DFT results

| Formula | Symmetry | Case | Functional | Remark | Result |
|---|---|---|---|---|---|
| LaCuBi2 | P4/nmm | - | DFT (r2SCAN) | - | total magnetic moment per atom 0.00 μB per atom |
| AgIn2PS2 | I-4m2 | - | r2SCAN+rVV10 | - | effective mass of electrons 0.12 mₑ |
| MgMoTeO₆ | P2₁2₁2 | - | DFT (r2SCAN) | - | ε_inf 4.23 |
| Cs2(NO3)Cl | Cm | - | DFT (r2SCAN) | - | heat of formation -1.39 eV per atom |
| LiLaTe₂ | P2₁/c | - | r2SCAN+rVV10 | - | total magnetic moment per atom 0.00 μB per atom |
| Zn2AlSbSe2 | P3m1 | - | r2SCAN+rVV10 | - | calculated E_gap 0.49 eV |
| Li₄Cl | I4₁/amd | - | DFT (r2SCAN) | - | mean atomic volume 20.3 Å3/atom |
| Sr₂Mg | I4/mmm | - | anisotropic Eliashberg theory in PBEsol | - | Tc obtained by solving the anisotropic Eliashberg equations 0.0 K |
| LiNiSb | P6₃/mmc | wavelength: 633, thickness: 10 | PBEsol, for the best-conducting or the mean polarisation | - | lowest plasmon resonance energy (max-conductivity or avg. polarization) 14.93 eV |
| Na₂₀Sr₆P₃ | P3̄ | - | DFT-PBEsol | - | ρ_calc 1.63 g/cm^3; DOS(EF) 0.43 per eV per atom |
| Rb₂Ti₂O₅ | C2/m | - | DFT (r2SCAN) | - | heat of formation -2.90 eV per atom |
| Be₂AlAsSe₂ | Pmn2₁ | - | r2SCAN+rVV10 | - | electron large-polaron effective mass 0.374 mₑ; Fröhlich polaron mass for holes 0.468 mₑ; Fröhlich coupling constant for electrons 0.36; Eb of the large electron polaron 21.7 meV; Fröhlich hole–LO-phonon coupling constant α 0.47; large hole polaron binding energy 28.4 meV |
| Ca₂MgCd₂ | I4/mmm | - | DFT (r2SCAN) | - | integrated solar absorptance A_sol of an optically flat surface 30 %; localized surface plasmon resonance quality factor −ε1/ε2 at 532 nm 0.96; reflectance at 532 nm 69 %; light transmittance τv of a layer of thickness 10 nm under daylight illumination 28 %; reflectance difference between polarizations at 532 nm 0 points |
| SrPd₂As₂ | I4/mmm | wavelength: 633, thickness: 10 | DFT-PBEsol | - | a* (CIE 1976 L*a*b*) 2; CIE b* 3; chroma C* 3; integrated solar absorptance A_sol of an optically flat surface 47 %; light transmittance τv of a layer of thickness 10 nm under daylight illumination 39 %; bandwidth of hyperbolic dispersion 0.00 eV |
| Ca₂As | I4/mmm | - | DFT-PBE | - | mean atomic volume 27.6 Å3/atom |
| TlVOF₄ | C2 | - | r2SCAN+rVV10 | - | mean atomic volume 14.9 Å3/atom |
| NbO₂F | P6̄m2 | - | DFT-PBEsol | - | ε_inf 4.23; frequency of the lowest Γ-point optical mode 38 cm^-1; wavenumber of the highest vibrational mode at the Brillouin zone center with TO–LO splitting 952 cm^-1; largest principal value of Z*(Nb) 10.17 e; maximum refractive index n over all polarization directions 2.38 |
| YCuAl₂ | Cmcm | - | r2SCAN, for the best-conducting or the mean polarisation | above a zero of ε1 at 0.57 eV that is too damped to count | lowest plasmon resonance energy (max-conductivity or avg. polarization) 14.57 eV |
| Sr2CaWO6 | I4/m | - | a calculation of effective masses (r2SCAN on HSE06's structure, without spin-orbit coupling) | - | smallest principal effective mass of holes 3.61 mₑ; highest hole effective mass in any crystal direction 14.77 mₑ; vertical energy spacing from the valence band edge to the next band below 0.29 eV; minimum energy separation to the next conduction band for states near the CBM 0.66 eV; minimum VB1–VB2 splitting over states near the VBM 0.01 eV |
| CaCuSi | P63/mmc | - | DFT (r2SCAN) | - | heat of formation -0.42 eV per atom |
| Ba2InO3Br | P4/nmm | - | r2SCAN+rVV10 | - | ρ_calc 6.18 g/cm^3; signed distance to the hull of all other phases (positive above) -29 meV/atom; E_coh 5.00 eV per atom |
| Ag2Hg5Al4Se12 | P21 | - | r2SCAN+rVV10 | - | mean atomic volume 26.4 Å3/atom |
| CaAl₂Si₂ | P3̄m1 | - | DFT-PBEsol | - | Allen–Dynes logarithmic average frequency 21.5 meV; λ × mean-squared phonon energy 159 meV² |
| Ga₂TeSe₂ | Cc | - | r2SCAN+rVV10 | - | heat of formation -0.57 eV per atom |